A surface Ir atom (bonded to 9 Ir, and to Cl of the adsorbate; 1.3 Å below the adsorbate-free surface's top heavy atom; one of 3 alike) beside reacted MoOCl4 (split into Cl3MoO (on Ir and O) and Cl (on Ir)) on p(2×2)-O/Ir(111) (0.25 ML, fcc hollow) (surface coverage 0.98 nm⁻²) was studied in r2SCAN ΔSCF on r2SCAN+rVV10 geometries (remark: its lab check passed, but had no case like this; other products may be lower), where its core-level Ir 4f7/2 binding energy (from the Fermi level, calibrated to one measured line) equals 60.55 eV, its core-level Ir 4f7/2 binding-energy shift (relative to the substrate's own line) equals -0.26 eV, its initial-state part of the Ir 4f7/2 shift (relative to the substrate's own line) equals -0.25 eV and its final-state (screening) part of the Ir 4f7/2 shift (relative to the substrate's own line) equals -0.01 eV.